At the r2SCAN+rVV10 level, Si$_{3}$N$_{4}$(10-10) (β phase, clean surface + 3.0 adsorbed HCl per nm²) (1.32 nm² supercell) (remark: a rebuilt layer, which a real surface needn't reach) shows a change in the vacuum level from the unmodified surface, with potentials aligned deep in the slab of -0.44 eV.